Calculated properties

Within DFT-LDA, NiSb$_{2}$O$_{6}$ (nickel(II) antimonate) (P-31m, no. 162) (lattice fixed to that of NiAs$_{2}$O$_{6}$) is found to have a magnetic moment of 0.22 Bohr magnetons per atom.

CrAgSSe (R3m, no. 160) (+1.5% [0001] uniaxial strain, lateral dimensions fixed) was studied in DFT (PBEsol), where its magnetic moment equals 0.75 Bohr magnetons per atom.

Within DFT (PBE), intermetallic AlInMnNi (P4/mmm, no. 123) is found to have a magnetic moment of 0.67 Bohr magnetons per atom.

Within HSE06 hybrid DFT, Gd2NClI2 (P-4m2) is found to have a magnetic moment of 2.33 Bohr magnetons per atom.

the lithium iron copper oxide Li$_{2}$FeCuO$_{4}$ (I-4m2, no. 119) was studied in DFT (PBEsol), where its magnetic moment equals 0.48 Bohr magnetons per atom.

Within r2SCAN meta-GGA, SrCoF4 (I4/mcm) is found to have a magnetic moment of 0.50 Bohr magnetons per atom.

Cs$_{2}$Sb$_{2}$Co$_{2}$O$_{7}$ (C2/m, no. 12) was studied in r2SCAN meta-GGA, where its magnetic moment equals 0.00 Bohr magnetons per atom.

Mn$_{3}$OF$_{5}$ (P-1, no. 2) (ε$_{biax}$ = +4.5% in the (001) plane, all other strains zero) was studied in DFT (PBEsol) (remark: not the ground state), where its magnetic moment equals 1.56 Bohr magnetons per atom.

Within PBE+U, the rhenium chromium oxide ReCrO$_{4}$ (C2/m, no. 12) is found to have a magnetic moment of 0.47 Bohr magnetons per atom.

Within DFT (PBEsol), the iron tin germanide Fe$_{4}$SnGe$_{7}$ (Amm2, no. 38) (-2% isotropic strain within the (100) plane) is found to have a magnetic moment of 0.33 Bohr magnetons per atom.

Within r2SCAN meta-GGA, MnSb (manganese monoantimonide) (P6$_{3}$/mmc, no. 194) (initialized in the P63/mmc phase) is found to have a magnetic moment of 1.67 Bohr magnetons per atom. When MnSb (P63/mmc) is measured, the saturation moment per atom is 1.75 μB.

RbK₃Cr₂F₁₂ (#115) was studied in r2SCAN meta-GGA, where its magnetic moment equals 0.22 Bohr magnetons per atom.

intermetallic CoCu$_{2}$Al (Cmmm, no. 65) was studied in DFT (PBE), where its magnetic moment equals 0.36 Bohr magnetons per atom.

intermetallic TaRuAlCo (Pmmm, no. 47) was studied in DFT (PBEsol), where its magnetic moment equals 0.16 Bohr magnetons per atom.

intermetallic MnCoNi$_{6}$ (P4/mmm, no. 123) was studied in PW91, where its magnetic moment equals 1.12 Bohr magnetons per atom.

spinel CdCr2Se4 (Fd-3m) was studied in HSE06 hybrid DFT, where its magnetic moment equals 0.86 Bohr magnetons per atom. Experimentally, it has a saturation moment per atom of 0.849 μB (spinel, single crystal, 4.2 K, flux grown).